Calculations on Ti₂TaW₅ (C2/m) with PBEsol yield a density of states within about 0.4 eV of the Fermi level of 0.882 states/eV per atom, a shear modulus (Hill average) of 79.54 GPa, a Young's modulus (Hill average) of 215.5 GPa, a highest zone-centre vibration of the computed cell of 294.8 cm⁻¹, an energy of mixing from TiW3 and TiTa3 in the Immm structure of 6.511 meV/atom and a Poisson's ratio (Hill average) of 0.354. Calculations on 1T-WS2 (P-3m1) with HSE06+D3(BJ) yield a density of states within about 0.4 eV of the Fermi level of 0.300 states/eV per atom and a highest zone-centre vibration of the computed cell of 417.7 cm⁻¹. Calculations on Ta₈ZrNb (P1̄) with AM05 yield a density of states within about 0.4 eV of the Fermi level of 1.422 states/eV per atom. Calculations on Mn₆FeCoNi₄ (I4/mmm) with PBEsol yield a density of states within about 0.4 eV of the Fermi level of 0.931 states/eV per atom, a spin polarisation near the Fermi level of 8.54 %, a shear modulus (Hill average) of 80.58 GPa, a Young's modulus (Hill average) of 211.4 GPa, a highest zone-centre vibration of the computed cell of 300.7 cm⁻¹ and a largest spin moment on one atom of 3.402 μB. Calculations on TaSbAs (P1) with LDA yield a density of states within about 0.4 eV of the Fermi level of 0.160 states/eV per atom. With HSE06, we obtain for Sc3ZnC (Pm-3m) a density of states within about 0.4 eV of the Fermi level of 0.665 states/eV per atom and a highest zone-centre vibration of the computed cell of 503.3 cm⁻¹. Calculations on Sr₂BeAs₂ (Cmc2₁) with vdW-DF3-opt1 yield a density of states within about 0.4 eV of the Fermi level of 0.089 states/eV per atom. Calculations on Ca₄Ni₃PtGa₂ (Cm) with HSE06 yield a density of states within about 0.4 eV of the Fermi level of 0.386 states/eV per atom and an energy of mixing from Ca2Ni2Ga and Ca2Pt2Ga in the Immm structure of -6.255 meV/atom. Calculations on HfSc₃Ga₄Sb₄ (I4mm) with OFR2 yield a density of states within about 0.4 eV of the Fermi level of 0.432 states/eV per atom. Calculations on MgRuO₄ (Pnc2) with PBEsol yield a density of states within about 0.4 eV of the Fermi level of 0.620 states/eV per atom. With LDA, we obtain for HfTa₂W₃C₆ (P4mm) a density of states within about 0.4 eV of the Fermi level of 0.397 states/eV per atom. With PBEsol+D3(BJ), we obtain for Sn₃Pb₅ (P4̄3m) a density of states within about 0.4 eV of the Fermi level of 0.237 states/eV per atom. Calculations on Ta₂PdRh₃Al₂ (I4mm) with PBEsol yield a density of states within about 0.4 eV of the Fermi level of 0.415 states/eV per atom, a shear modulus (Hill average) of 119.5 GPa, a Young's modulus (Hill average) of 305.2 GPa, a highest zone-centre vibration of the computed cell of 361.1 cm⁻¹, an energy of mixing from TaRh2Al and TaPd2Al in the P4/mmm structure of -11.73 meV/atom and a Poisson's ratio (Hill average) of 0.278. With v2-sregTM, we obtain for Ru (ruthenium) (Fm3̄m) a density of states within about 0.4 eV of the Fermi level of 1.115 states/eV per atom. Calculations on Nb₃VW₂ (P3m1) with PBEsol yield a density of states within about 0.4 eV of the Fermi level of 1.002 states/eV per atom, a shear modulus (Hill average) of 52.82 GPa, a Young's modulus (Hill average) of 147.1 GPa, a highest zone-centre vibration of the computed cell of 265.1 cm⁻¹, an energy of mixing from V2W and Nb2W in the P-3m1 structure of 28.70 meV/atom and a Poisson's ratio (Hill average) of 0.392. Calculations on SrCaPt₂Ge₂Si₄ (Amm2) with PBEsol yield a density of states within about 0.4 eV of the Fermi level of 0.296 states/eV per atom, a shear modulus (Hill average) of 44.07 GPa, a Young's modulus (Hill average) of 115.6 GPa, a highest zone-centre vibration of the computed cell of 419.7 cm⁻¹, an energy of mixing from CaPtGeSi2 and SrPtGeSi2 in the I4mm structure of 1.973 meV/atom and a Poisson's ratio (Hill average) of 0.312. Calculations on Y₂IrAgC (P4/mmm) with HSE06 yield a density of states within about 0.4 eV of the Fermi level of 0.256 states/eV per atom and a highest zone-centre vibration of the computed cell of 980.3 cm⁻¹. Calculations on Hf₂TiRu₃Fe₃Sn₃ (Imm2) (constrained to the Hf₂TiRu₃Fe₃Ge₃ lattice) with PBEsol yield a density of states within about 0.4 eV of the Fermi level of 0.275 states/eV per atom. Calculations on Pt4Al3GaGe4 (P-43m) with r²SCAN+SOC (remark: doubtful) yield a density of states within about 0.4 eV of the Fermi level of 0.355 states/eV per atom. Calculations on BaSrMg2 (P4/mmm) with HSEsol yield a density of states within about 0.4 eV of the Fermi level of 0.805 states/eV per atom, a shear modulus (Hill average) of 12.94 GPa, a Young's modulus (Hill average) of 31.53 GPa, a highest zone-centre vibration of the computed cell of 167.3 cm⁻¹, an energy of mixing from BaMg and SrMg in the Pmma structure of 9.132 meV/atom and a Poisson's ratio (Hill average) of 0.218. Calculations on Mg2CdPd3Zn2 (Immm) with r2SCAN yield a density of states within about 0.4 eV of the Fermi level of 0.244 states/eV per atom, a highest zone-centre vibration of the computed cell of 266.5 cm⁻¹ and an energy of mixing from Mg3Pd3Zn2 and Cd3Pd3Zn2 in the Immm structure of -17.51 meV/atom. Calculations on VGeS₄ (I4₁md) with PBEsol yield a density of states within about 0.4 eV of the Fermi level of 0.484 states/eV per atom and a highest zone-centre vibration of the computed cell of 414.9 cm⁻¹. Calculations on Cu₂HgPbTe₄ (I4̄2m) with SOGGA yield a density of states within about 0.4 eV of the Fermi level of 0.346 states/eV per atom. Calculations on GeSn2 (P3m1) (+1.5% uniaxial strain along [0001]) with PBEsol yield a density of states within about 0.4 eV of the Fermi level of 0.161 states/eV per atom, an energy relative to the unstrained cell of 1.706 meV/atom and a uniaxial stress, positive in tension of 1.051 GPa.